Calculated properties

CAM-B3LYP predicts that BaLaNS (Pca21) has a computed band gap of 5.13 eV.

HISS gives Mg4NiRhPd2Sb4 (I222) a computed band gap of 0.00 eV.

r2SCAN gives Co3GePdSi3 (R3) (under 20 GPa) a computed band gap of 0.00 eV.

r2SCAN gives AgLuTe2 (R-3m) a computed band gap of 1.09 eV.

SOGGA gives MoSe6V2 (P-6m2) (+2% [11-20] uniaxial strain) a computed band gap of 0.00 eV.

GFN1-xTB (tight binding) gives 4H-Ge (P63/mmc) (+4.5% shear strain between [0001] and [11-20]) a computed band gap of 0.00 eV.

HSE06 predicts that AuCuSn (I4/mmm) (+2.4% [100] uniaxial strain) has a computed band gap of 0.00 eV.

rev-vdW-DF2 predicts that NbSe4Zr (P2/m) (+1.5% [001] uniaxial strain) has a computed band gap of 0.00 eV.

HSE06+D3(BJ) gives B3N2Sb (Fmm2) a computed band gap of 0.00 eV.

HSE12s predicts that φ-AgIn2 (I4/mcm) has a computed band gap of 0.00 eV. In experiments on AgIn2 (I4/mcm), the band gap is 0 eV (C16, a metal, no gap).

r2SCAN+rVV10 gives MgCu2ZnO4 (Pmm2) (on the lattice of MgSn2ZnO4) a computed band gap of 0.00 eV.

HSE06 gives Ga5AlP2Sb4 (C2) a computed band gap of 1.29 eV.

r2SCAN gives mercuric cyanamide (R-3m) (remark: doubtful) a computed band gap of 0.98 eV.

DD-r2SCANH+SOC gives C8H4I2O2 (C2/c) a computed band gap of 5.74 eV.

HSE03 predicts that BiH2I4La (C2/m) has a computed band gap of 2.22 eV.

PBEsol gives Chevrel-phase Mo3S4 a computed band gap of 0.00 eV. When it is measured, the band gap is 0 eV (Mo6PbS8 type, a metal, no gap).